DFT results

a 5-atom Ti cluster on Rh(111), unreacted with the surface by r2SCAN+rVV10 (remark: this method missed its lab check; a larger cell may hold a lower, longer shape; the program warned about an electronic state; the slab's magnetism may be an artefact) → heaped or upright minus flat-lying energy difference 2.63 eV
baddeleyite (O2Zr), complex of Cl replacing O and N replacing O, charge -1, spin 1/2, on the O site with 4 Zr at a mean 2.21 Å and the O site with 3 Zr at a mean 2.09 Å, about C1 symmetry, nucleus: Zr with 6 O at 2.10 to 2.28 Å and 1 Cl at 2.42 Å, with the most spin by HSE06 → net spin within the atom's Voronoi cell 0.392 electrons, atomic s spin population ρ_s (PAW sphere) 0.032 electrons, integrated d spin density inside the atomic PAW sphere 0.290 electrons
4H-CSi, complex of B replacing C and F at an interstitial site, 4H host, defect with charge +4 and Cs point-group symmetry by HSE06 at r2SCAN's lattice → mean B–C distance over 3 neighbors of the defect B atom in a 96-site cell with one k-point 1.749 Å, smallest bond length r(F–Si) at the defect centre (96-site cell, one-point Brillouin-zone sampling) 1.733 Å
wurtzite GaN in P6_3mc, complex of Fe replacing Ga and Li at an interstitial site, charge +1, spin 5/2, about Cs symmetry, nucleus: Ga with 4 N at 1.94 to 1.95 Å, 3.19 Å from the atom with the most spin, mean of 2 alike, the lower in isotropic coupling's size of 2 such by r2SCAN on HSE06 geometries → ⁶⁹Ga nuclear quadrupole coupling eQV_zz/h -4.86 MHz, net spin within the atom's Voronoi cell 0.010 electrons
amorphous In-Ga-Zn-O (In:Ga:Zn = 3:1:1), Zn atom (bonded to 4 O; 2.98 Å from the defect) at an O vacancy holding two H (charge 0; as two H on metals; the missing O was bonded to 3 In and 1 Zn; nearest metals In at 2.1 Å, In at 2.1 Å, Zn at 2.3 Å, In at 2.5 Å and Zn at 2.9 Å) by r2SCAN (remark: such values missed their lab check; a learned potential made the glass) → C_Q(⁶⁷Zn) 17.8 MHz, quadrupolar asymmetry parameter η_Q 0.23
N on Si's site with added H near the interface of SiO2 on Si0.75Ge0.25(001) strained to Si, in the Si0.75Ge0.25, 3.8 Å away from interface 1 by HSE06 (remark: one site in one model) → total spin magnetization in charge state -1 1 μ_B, largest atomic Hirshfeld spin population, on Si, charge state -1 0.45 μ_B
diamond cubic Si in Fd-3m, complex of substitutional Bi and N at an interstitial site, total spin moment of 0 μB in the +2 charge state and 1 μB in the +1 charge state by HSE06 → total mass-weighted distortion ΔQ (+2/+1) 1.98 amu^½ Å, largest single-atom relaxation between charge states +2 and +1 0.20 Å
a-SiO2 with F coverage of 4.1 nm⁻², Hf atom (bonded to 4 F, and to 2 O of the surface) of intact adsorbed HfF4, areal coverage of 0.69 per square nanometer by r2SCAN ΔSCF on r2SCAN+rVV10 geometries (remark: not checked against measurements; one small patch, and a learned potential made the glass; the surface is metastable, as it has a lower form; less sure for a transition metal in a compound) → shift in Hf 4f7/2 core ionisation energy relative to hafnium attached to 4 F in HfF4 gas -1.29 eV, initial-state Hf 4f7/2 chemical shift referenced to Hf bonded to 4 F atoms in the free HfF4 molecule -0.17 eV, final-state contribution to the Hf 4f7/2 core-level shift relative to Hf bonded to 4 F in gas-phase HfF4 -1.12 eV
adsorbate-free W (110) facet, C atom (in C2H6N; bonded to 3 H and N; one of 4 alike) of the adsorbed product of the step Ti(NMe2)3* → Ti(NMe2)2* + NMe2* (earlier: Ti(NMe2)4 dissociates at its bond to NMe2), areal coverage of 0.88 per square nanometer by PBEsol ΔSCF on r2SCAN+rVV10 geometries (remark: its lab check passed, but had no case like this; the product may have lower forms) → C 1s core-level binding energy relative to E_F (calibrated against one experimental peak) 285.33 eV
first intermediate (IM1) in the aqueous reaction of the H2PO4⁻ ion with Si(NHSiH3)(NH2)2-NHSiH3 (silicon nitride cluster model, Si-N cleavage), 3 further explicit waters, etchant at 1 mol/L, associative path; at this point: adduct by B3LYP-D4/C-PCM → Si–N(leaving group) distance 1.755 Å, Si–O distance to the incoming group 1.781 Å, angle θ between the newly formed bond and the bond to the leaving group (LG) 92 degrees
aqueous Si(OH)3-F + H2O reaction (Si-F cleavage), without additional explicit water molecules, etchant 1 mol L⁻¹, associative route by LC-ωPBE-D3(BJ)/SMD//B3LYP-D4 (remark: this method missed its lab check; the change with temperature is unreliable) → log10(k_Eyring/s⁻¹) per bond at 80 °C in pure water -7.4, log10(k_Eyring/s⁻¹) per bond at 160 °C in pure water -4.6
a bilayer of GaSe-type GaInS2 (S-In-Ga-S from the bottom) on SnSe2 midway between AbC AbbA and AbC BccB stacking, sites lettered from the bottom, anions in capitals, strained to a common lattice by HSE06-D3(BJ) on r2SCAN+rVV10 geometries (remark: not checked against measurements) → out-of-plane potential difference (top minus bottom, in vacuum) 350.2 mV
scission of surface-bound COH into surface-bound OH and a carbon adatom on the Al termination of Ni2Al3(10-11) by RPBE//rev-vdW-DF2 → activation energy from the adsorbed reactant 0.24 eV
AlN (10-10) face with all top aluminum sites singly occupied by NH2 and all top nitrogen sites singly occupied by hydrogen, C atom (in C6H18N3Sn; bonded to 3 H and N; one of 6 alike) of the adsorbed product of the step N-H* + Sn(NMe2)4 → N-Sn(NMe2)3* + HNMe2, areal coverage of 1.08 per square nanometer by HSE06 ΔSCF on r2SCAN+rVV10 geometries (remark: not checked against measurements; the product may have lower forms) → C 1s binding energy shift with respect to C bound to 3 H and one N in gas-phase TDMASn -1.67 eV
O2 adsorbate on Ge(111) with a complete Ge–Cl termination layer, molecular adsorption, coverage 0.80 nm⁻² by r2SCAN+rVV10 → shortest non-bonded adsorbate O to surface Cl distance 3.40 Å, largest change in d(O–O) from the free to the adsorbed molecule 0.001 Å
Si40O70 model of amorphous SiOₓ with x = 1.75, reaction Si-Si + NH3 → Si-NH2 + H-Si of one molecule with one Si-Si bond, at a 2.32 Å bond chosen as representative, where the Si under attack is bound to 3 O and 1 Si and the departing Si to 2 O and 2 Si, the latter's back bonds at 106°, 106° and 117° to the bond by transition-state theory on r2SCAN+rVV10 (remark: not checked against measurements; the glass is a bond-switching model; other bonds change too; the search may have missed a lower form; no tunnelling or back reaction) → log10 per-bond rate (s⁻¹, equilibrated with 1 bar of gas, 400 °C) -16.9, log10 per-bond rate (s⁻¹, equilibrated with 1 bar of gas, 900 °C) -7.7